DFT results

[DFT (r2SCAN)] InGaZnO₄ in a low-density amorphous state at 5.24 g/cm³, Ga atom (with a share of the trapped electrons; neighbours O at 1.87, 1.87 and 1.93 Å; nearest metal Zn at 2.32 Å; 3.42 Å from the defect) at an O vacancy holding one H (charge -1; as H on metal; the missing O was bonded to 1 In and 2 Zn; nearest metals Zn at 1.9 Å, In at 2.4 Å, Zn at 2.8 Å, Ga at 3.2 Å and Ga at 3.4 Å) (remark: not checked against measurements; a learned potential made the glass; metals trap two of the electrons, and in HSE06 such forms are almost never as stable as charge +1; without the cell's charged background, about 0.2 eV higher per unit of positive charge; with the core hole its sign may differ): initial-state Ga 1s binding-energy shift (relative to its element's mean in the defect-free film) = -0.43 eV, initial-state Ga 1s binding-energy shift (relative to the same atom without the defect) = -0.59 eV